First-principles data

SiO<sub>2</sub> on Si(001), Si dangling bond (backed by three Si, a model of the Pb1 centre) with added OH near the interface, 0.7 Å from interface 2 on the Si side; HISS (remark: one site in one model; shallow levels aren't counted; a lower structure may be missing); stable charge state throughout the Si band gap 0.00 e
Si2=N• dangling bond near the Si<sub>3</sub>N<sub>4</sub>/Si(001) interface, depth in a-Si<sub>3</sub>N<sub>4</sub> = 3.4 Å, relative to interface 1; HSE (remark: one site in one model; shallow levels aren't counted); stable charge state throughout the Si band gap -1 e
Si dangling bond (backed by two N and one O) with added O near the interface of Si4O5N2 on Si(001), depth in a-Si<sub>4</sub>O<sub>5</sub>N<sub>2</sub> = 1.9 Å, relative to interface 1; r²SCAN (remark: one site in one model; shallow levels aren't counted; a lower structure may be missing; the passivant also bonds to other atoms); stable charge state throughout the Si band gap -1 e
Si dangling bond (backed by two Si and one O) with added Cl near the interface of HfO2/SiO2 on Si(001), top interface SiO<sub>2</sub>/Si(001), no. 1, 0.6 Å on the Si side; HSE (remark: one site in one model; shallow levels aren't counted; a lower structure may be missing); stable charge state throughout the Si band gap 0.00 e
near-interface O vacancy in Al<sub>2</sub>O<sub>3</sub>/Si(001), within the amorphous Al<sub>2</sub>O<sub>3</sub> layer, 5.4 Å from its boundary with the upper (001) face of Si (interface 1), bonded neighbors of the site: 4 Al; HSE (remark: one site in one model; shallow levels aren't counted; a lower structure may be missing); stable charge state throughout the Si band gap 2 e